First-principles data

zinc orthotitanate (P4_322), Fe-on-Zn substitution (4-fold site), substitution level 1/8; SCAN; M_tot per cell 4 Bohr magnetons; max. atomic spin moment m_s 3.595 Bohr magnetons
Mo3WS4Se4 (Pmm2), neutral Mo-on-Se antisite (next to 3 Mo), simulation box of 24 atoms; rVV10; M_tot per cell 2 Bohr magnetons; max. atomic spin moment m_s 1.649 Bohr magnetons
NbTaLa2O8 (C2), As-on-O substitution (site 1 of 4), substitution level 1/16; DFT (PBEsol); M_tot per cell 1 Bohr magnetons; max. atomic spin moment m_s 0.331 Bohr magnetons
ZnPdF6 (R-3), Ga-on-Zn substitution, substitution level 1/4; TM; M_tot per cell 1 Bohr magnetons; max. atomic spin moment m_s 0.229 Bohr magnetons
Zn7HgS4Te4 (P3m1), Bi-on-Te substitution (site 4 of 4), substitution level 1/12; DFT (r2SCAN) (remark: doubtful); M_tot per cell 0.240 Bohr magnetons; max. atomic spin moment m_s 0.045 Bohr magnetons
Sr3AlO4H (I4/mcm), N substituting for O, 1 in 16; r2SCAN+D3(BJ)-ATM; M_tot per cell 1 Bohr magnetons; max. atomic spin moment m_s 0.633 Bohr magnetons
GaInSSe, Si-on-Ga substitution in a sheet, substitution level 1/9; DFT (r2SCAN) (remark: doubtful); M_tot per cell 0.500 Bohr magnetons; max. atomic spin moment m_s 0.038 Bohr magnetons
AgP2VS6, Sb-on-P substitution in a sheet, substitution level 1/4; r2SCAN+D3(BJ)-ATM (remark: not the ground state); M_tot per cell 4 Bohr magnetons; max. atomic spin moment m_s 1.838 Bohr magnetons
CuAlSnSe4 (Imma), Ni substituting for Cu, 1 in 4; DFT (PBEsol) (remark: doubtful: the moment doesn't fit the electron count, so bands are partly filled on this k-mesh); M_tot per cell 1.111 Bohr magnetons; max. atomic spin moment m_s 0.663 Bohr magnetons
SiO2 (C2/m), As substituting for O (site 8 of 8), 1 in 24; SCAN+rVV10; M_tot per cell 1 Bohr magnetons; max. atomic spin moment m_s 0.402 Bohr magnetons
VSe2, I substituting for Se in a sheet, 12.5% I; HLE16; M_tot per cell 5 Bohr magnetons; max. atomic spin moment m_s 2.300 Bohr magnetons
V2MgO5 (Cmcm), Cd-on-vanadium substitution, x_Cd = 25%; AM05; M_tot per cell 1 Bohr magnetons; max. atomic spin moment m_s 0.621 Bohr magnetons
MnCs3O3 (P1), Ba-on-Cs substitution (5-fold site), substitution level 1/12; DFT (r2SCAN); M_tot per cell 1 Bohr magnetons; max. atomic spin moment m_s 3.224 Bohr magnetons
LiHAlPO5 (P-1), Sn substituting for P, 1 in 4; r2SCAN+D3(BJ); M_tot per cell 1 Bohr magnetons; max. atomic spin moment m_s 0.747 Bohr magnetons
Rh2Mn3Se8 (C2/m), Ir-on-Rh substitution, substitution level 1/4; hybrid DFT (HSE06) (remark: not the ground state); M_tot per cell 22 Bohr magnetons; max. atomic spin moment m_s 4.575 Bohr magnetons
stibnite antimony sulfide (Pnma), Pd-on-Sb substitution (3-fold site), substitution level 1/16; DFT (PBEsol) (remark: doubtful: the moment doesn't fit the electron count, so bands are partly filled on this k-mesh); M_tot per cell 0.643 Bohr magnetons; max. atomic spin moment m_s 0.086 Bohr magnetons
AgH3NBr (P2_1/m), Pb-on-Ag substitution, substitution level 1/8; DFT (PBEsol); M_tot per cell 1 Bohr magnetons; max. atomic spin moment m_s 0.151 Bohr magnetons
Zn2HgMgS4 (R3m), I-on-S substitution (next to 1 Hg and 3 Mg), substitution level 1/16; hybrid DFT (HSE06) (remark: doubtful); M_tot per cell 0.259 Bohr magnetons; max. atomic spin moment m_s 0.021 Bohr magnetons
L12 CrPt3 (Pm-3m), Ta substituting for Cr, 1 in 8; DFT (r2SCAN) (remark: doubtful); M_tot per cell 21.54 Bohr magnetons
BeCsBr3 (Cmc2_1), S-on-Br substitution (next to 2 Be), substitution level 1/18; GAM; M_tot per cell 1 Bohr magnetons; max. atomic spin moment m_s 0.486 Bohr magnetons
magnesium orthovanadate (Cmce), Au-on-vanadium substitution, substitution level 1/4; DFT (r2SCAN) (remark: doubtful: the moment doesn't fit the electron count, so bands are partly filled on this k-mesh); M_tot per cell 1.5 Bohr magnetons; max. atomic spin moment m_s 0.391 Bohr magnetons
Sc2Ba2O5 (C2/c), H-on-O substitution (site 2 of 4), substitution level 1/20; N12 (remark: doubtful: the run may have ended in a false, metastable or unconverged electronic or spin state); M_tot per cell 0.000 Bohr magnetons; max. atomic spin moment m_s 0.000 Bohr magnetons
2H-CuYO2, Ta-on-Y substitution, x_Ta = 25%; WC (remark: doubtful); M_tot per cell 0.383 Bohr magnetons; max. atomic spin moment m_s 0.186 Bohr magnetons
monoclinic Ga2S3 (Cc), Hf substituting for Ga (site 2 of 2), 1 in 12; WC; M_tot per cell 0.908 Bohr magnetons; max. atomic spin moment m_s 0.288 Bohr magnetons